| formula | system | method | remark | initial-state zinc 1s core-electron binding energy minus its mean value in the film without defects [eV] | initial-state chemical shift of the Zn 1s XPS binding energy from the same atom's defect-free value [eV] |
|---|---|---|---|---|---|
| amorphous In-Zn oxide (In:Zn = 1:2) | Zn atom (neighbours O at 1.97, 2.00, 2.16 and 2.17 Å; H at 1.76 Å; nearest metal Zn at 2.66 Å; 1.76 Å from the defect) at an O vacancy holding one H (charge -1; as H on metal; the missing O was bonded to 2 In and 2 Zn; nearest metals Zn at 1.9 Å, In at 1.9 Å, Zn at 2.4 Å, In at 2.6 Å and Zn at 3.0 Å) | r²SCAN | not checked against measurements; a learned potential made the glass; it may ionize in a larger cell; metals trap two of the electrons, and in HSE06 such forms are almost never as stable as charge +1; without the cell's charged background, about 0.2 eV higher per unit of positive charge; with the core hole its sign may differ | 0.15 | 0.37 |
| amorphous In-Zn oxide (In:Zn = 2:1) | Zn atom (bonded to 4 O; 3.84 Å from the defect) at an O vacancy with one H 3.7 Å away (charge -1; as H on metal; the missing O was bonded to 1 In and 2 Zn; the metals nearest to the vacant site are Zn at 1.7 Å, In at 1.8 Å, Zn at 1.8 Å, Zn at 3.0 Å and In at 3.4 Å) | r²SCAN | not checked against measurements; a learned potential made the glass; it may ionize in a larger cell; metals trap two of the electrons, and in HSE06 such forms are almost never as stable as charge +1; without the cell's charged background, about 0.2 eV higher per unit of positive charge; with the core hole its sign may differ | 0.10 | -0.21 |
| amorphous In-Zn-O with In:Zn = 1:5 | Zn atom (with a share of the trapped electrons; neighbours O at 1.94, 1.98 and 1.99 Å; nearest metal In at 2.72 Å; 2.77 Å from the defect) at interstitial H (charge -1; as a hydroxyl; nearest metals Zn at 2.4 Å, Zn at 2.4 Å, Zn at 2.6 Å, Zn at 2.8 Å and In at 2.9 Å) | r²SCAN | not checked against measurements; a learned potential made the glass; it may ionize in a larger cell; metals trap two of the electrons, and in HSE06 such forms are almost never as stable as charge +1; without the cell's charged background, about 0.2 eV higher per unit of positive charge; with the core hole its sign may differ | 0.56 | 0.99 |
| amorphous Ga-Zn-O with Ga:Zn = 2:1 | Zn atom (bonded to 4 O; 3.24 Å from the defect) at interstitial H (charge -1; as a hydroxyl; nearest metals Ga at 2.5 Å, Zn at 2.5 Å, Ga at 2.5 Å, Ga at 2.7 Å and Ga at 2.8 Å) | r²SCAN | not checked against measurements; a learned potential made the glass; metals trap two of the electrons; without the cell's charged background, about 0.2 eV higher per unit of positive charge; with the core hole its sign may differ | -0.54 | 0.08 |
| amorphous Ga-Zn-O with Ga:Zn = 1:5 | Zn atom (bonded to 4 O; 3.96 Å from the defect) at interstitial H (charge -1; as H on metal; nearest metals Zn at 1.7 Å, Zn at 1.7 Å, Zn at 2.2 Å, Zn at 2.8 Å and Zn at 3.4 Å) | r²SCAN | not checked against measurements; a learned potential made the glass; usually not the lowest form at this charge; without the cell's charged background, about 0.2 eV higher per unit of positive charge; with the core hole its sign may differ | 0.07 | -0.01 |